Calculated properties

## m-hafnium oxide, pair made of fluorine on the oxygen site and zirconium on the hafnium site, lowest-energy structure taken separately for each charge
HSE06 results
remark: the supercell may bias an open shell's anisotropy; not checked against measurements
lowest principal elastic dipole moment at charge 0 (positive sign: defect expands the lattice): -1.1 eV
median of the three elastic dipole tensor eigenvalues for the defect with charge 0 (positive when the crystal tends to expand): 3.1 eV
elastic dipole tensor, max. principal value (q = 0, > 0 for expansion): 8.0 eV

## 4H-silicon carbide in P6$_{3}$mc, no. 186, pair made of aluminum on the silicon site and fluorine in an interstitial position, lowest-energy structure taken separately for each charge
r²SCAN results
remark: the pair may not be bound; not checked against measurements
lowest eigenvalue of the elastic dipole tensor in charge state -2, with the Fermi level at the VBM (positive for lattice expansion): 14.1 eV
elastic dipole tensor, middle principal component, q = -2, E$_{F}$ at VBM, positive if the defect expands the lattice: 15.1 eV
largest elastic dipole eigenvalue at charge -2, Fermi energy at the valence-band maximum (positive if the lattice expands): 24.6 eV

## alpha-alumina in R-3c, no. 167, pair made of fluorine on the oxygen site and lanthanum on the aluminum site, lowest-energy structure taken separately for each charge
DD-r2SCAN results
remark: not checked against measurements
lowest eigenvalue of the elastic dipole tensor in charge state -1, with the Fermi level at the VBM (positive for lattice expansion): 16.3 eV
elastic dipole tensor, middle principal component, q = -1, E$_{F}$ at VBM, positive if the defect expands the lattice: 47.2 eV
largest elastic dipole eigenvalue at charge -1, Fermi energy at the valence-band maximum (positive if the lattice expands): 50.4 eV